1. beta-silicon nitride [P6<sub>3</sub>/m], carbon-magnesium pair (C<sub>Si</sub>–Mg<sub>Si</sub>), charge 0, atom: N with 1 C at 1.32 Å, 1 Si at 1.73 Å and 1 Mg at 2.00 Å, 1.3 Å from the defect: r2SCAN ΔSCF (remark: such values missed their lab check) ΔE<sub>B</sub>(N 1s) relative to the same site in the perfect lattice -0.15 eV, N 1s core-level shift with respect to the site-averaged pristine bulk value -0.05 eV, initial-state term of ΔE<sub>B</sub>(N 1s) (defective minus perfect crystal, same site) -0.10 eV, final-state term of the N 1s CLS (referenced to the equivalent site in the defect-free bulk) -0.05 eV
2. amorphous SiO<sub>2</sub> with 4.1 OH groups/nm², N atom (in C6H20AlN3; bonded to 2 C and Al) of reacted Al(NMe2)3 (turned into C6H20AlN3 (with H2 from the slab, on O)), coverage 0.69 × 10¹⁴ cm⁻²: r2SCAN ΔSCF on r2SCAN+rVV10 geometries (remark: not checked against measurements; one small patch, and a learned potential made the glass; the surface is metastable, as it has a lower form; other products may be lower) N 1s BE shift referenced to N with 2 C and one Al as bonded neighbours in Al(NMe2)3 vapour 0.20 eV, initial-state part of the N 1s shift (relative to N bonded to 2 C and Al in gaseous Al(NMe2)3) 0.61 eV, final-state (screening) part of the N 1s shift (relative to N bonded to 2 C and Al in gaseous Al(NMe2)3) -0.41 eV
3. monoclinic HfO2 [P21/c], C on O's site next to N on O's site, charge +3, on the O site with 3 Hf at 2.04 to 2.14 Å, atom: N with 1 C at 1.18 Å and 3 Hf at 2.33 to 2.77 Å, part of the defect: PBEsol ΔSCF on r2SCAN geometries (remark: such values missed their lab check) N 1s core-level binding energy shift relative to substitutional N on the O site in charge state -1 4.54 eV
4. silicon-I, nitrogen-oxygen pair (N<sub>Si</sub>–O<sub>i</sub>), charge -1, atom: N with 3 Si at 1.78 to 1.84 Å, part of the defect: r2SCAN ΔSCF (remark: such values missed their lab check; one k-point can split like atoms by about 0.3 eV) N 1s core-level binding energy shift relative to substitutional N on the Si site in charge state -1 -0.04 eV, initial-state contribution to the N 1s core-level shift relative to substitutional N on the Si site in charge state -1 -0.18 eV, final-state component of the N 1s CLS (vs. N_Si with q = -1) 0.14 eV